rhombohedral NaHoO$_{2}$ in R-3m was studied in optB86b-vdW (remark: 4f moments left out), where its magnetic moment equals 0.00 Bohr magnetons per atom.
RbAlTi2O6 in Cmcm was studied in r²SCAN+rVV10, where its formation energy from the elements equals -3.20 eV atom⁻¹.
Within r²SCAN+U, Sr2FeTcO6 in I4/m is found to have a volume of 12.1 Å³/atom.
Within HSEsol, rhombohedral ordered Mg$_{0.75}$Cd$_{0.25}$S in R-3m is found to have a formation energy from the elements of -1.38 eV atom⁻¹.
trigonal LiCaGeSe$_{3}$ in P-31m was studied in HSEsol, where its magnetic moment equals 0.00 Bohr magnetons per atom.
the Tm-Ni-Be compound TmNi₂Be₃ in P6/mmm, hexagonal was studied in GGA-PBE, where its shear modulus of elasticity equals 63.1 GPa and its modulus of elasticity in tension equals 162 GPa.
Within r²SCAN, rhombohedral V$_{2}$ClF$_{3}$ in R-3m is found to have a crystallographic density D$_{x}$ of 3.31 g/cc, a decomposition energy ΔE$_{d}$ (compound minus competing phases) of 79 meV atom⁻¹ and an E$_{coh}$ of 4.84 eV atom⁻¹.
Within r²SCANh, orthorhombic LaBiO$_{2}$Cl$_{2}$ in Pmma is found to have a formation energy from the elements of -2.49 eV atom⁻¹.